DFT results

Within LAK on r2SCAN geometries, an O atom (bonded to 3 Ga at 1.80 to 1.92 Å) in amorphous Ga-Zn-O with Ga:Zn = 5:1 (defect-free, quenched sample 3) (remark: such values missed their lab check; a learned potential made the glass) is found to have a ¹⁷O QCC (C_Q) of 5.08 MHz.

An O atom (bonded to 2 In and 2 Ga; to 1 In and 2 Ga without the defect; 3.60 Å from the defect) at interstitial H (charge +1; as a hydroxyl; nearest metals Ga at 2.5 Å, Ga at 2.6 Å, Ga at 2.6 Å, Zn at 2.7 Å and In at 2.8 Å) in amorphous In-Ga-Zn oxide (In:Ga:Zn = 2:3:1) was studied in DFT (r2SCAN) (remark: such values missed their lab check; a learned potential made the glass; the sign means little, as η is near 1), where its ¹⁷O QCC (C_Q) equals 2.70 MHz and its electric field gradient asymmetry parameter equals 0.95.

An O atom (of a hydroxyl; neighbours Ga at 1.92 Å (which has 5 O), In at 2.21 Å (6 O); H at 0.968 Å; 0.97 Å from the defect) at interstitial H (charge -1; as a hydroxyl; nearest metals Ga at 2.4 Å, In at 2.8 Å, Zn at 2.9 Å, Zn at 3.0 Å and Ga at 3.6 Å) in amorphous phase of In-Ga-Zn-O with 3:2:1 cation stoichiometry was studied in HSE06 on r2SCAN geometries (remark: such values missed their lab check; a learned potential made the glass; it may ionize in a larger cell; metals trap two of the electrons, and in HSE06 such forms are almost never as stable as charge +1; includes a lasting rearrangement of the glass; the sign means little, as η is near 1), where its ¹⁷O QCC (C_Q) equals 7.15 MHz and its electric field gradient asymmetry parameter equals 0.84.

An O atom (bonded to 2 Ga and 2 Zn; 2.69 Å from the defect) at an O vacancy holding one H (charge -1; as H on metal; the missing O was bonded to 1 In, 1 Ga and 2 Zn; nearest metals Zn at 1.9 Å, Zn at 2.0 Å, Ga at 2.2 Å, In at 2.2 Å and Ga at 3.4 Å) in amorphous phase of In-Ga-Zn-O with 1:4:1 cation stoichiometry was studied in DFT (r2SCAN) (remark: such values missed their lab check; a learned potential made the glass; metals trap two of the electrons, and in HSE06 such forms are almost never as stable as charge +1; includes a lasting rearrangement of the glass; the sign means little, as η is near 1), where its ¹⁷O QCC (C_Q) equals 3.47 MHz and its electric field gradient asymmetry parameter equals 0.93.

An O atom (bonded to 4 In; 3.17 Å from the defect) at an O vacancy (charge 0; the missing O was bonded to 3 In; nearest metals In at 1.6 Å, In at 2.0 Å, In at 2.1 Å, Zn at 3.6 Å and Zn at 3.6 Å) in amorphous In-Zn-O with In:Zn = 2:1 was studied in LAK on r2SCAN geometries (remark: such values missed their lab check; a learned potential made the glass; the sign means little, as η is near 1), where its ¹⁷O QCC (C_Q) equals 1.70 MHz.

An O atom (bonded to 3 Ga; 3.58 Å from the defect) at an O vacancy (charge 0; the missing O was bonded to 3 Ga; nearest metals Ga at 1.5 Å, Ga at 1.7 Å, Ga at 1.9 Å, Ga at 3.6 Å and Ga at 3.6 Å) in amorphous In-Ga-O with In:Ga = 1:5 was studied in LAK on r2SCAN geometries (remark: such values missed their lab check; a learned potential made the glass), where its ¹⁷O QCC (C_Q) equals 5.83 MHz.

Within r2SCAN with semicore states, an O atom (bonded to 3 Ga at 1.81 to 1.97 Å) in amorphous Ga-Zn-O with Ga:Zn = 2:1 (defect-free, quenched sample 8) (remark: such values missed their lab check; a learned potential made the glass) is found to have a ¹⁷O QCC (C_Q) of 4.72 MHz.

An O atom (bonded to 2 In and 2 Zn; to 2 In and 1 Zn without the defect; 3.34 Å from the defect) at an O vacancy holding two H (charge +2; as one H on metal and a hydroxyl; the missing O was bonded to 4 In; nearest metals In at 2.2 Å, In at 2.2 Å, In at 2.5 Å, Zn at 3.0 Å and In at 3.1 Å) in amorphous In-Ga-Zn oxide (In:Ga:Zn = 2:1:3) was studied in DFT (r2SCAN) (remark: such values missed their lab check; a learned potential made the glass; includes a lasting rearrangement of the glass), where its ¹⁷O QCC (C_Q) equals -3.40 MHz and its electric field gradient asymmetry parameter equals 0.60.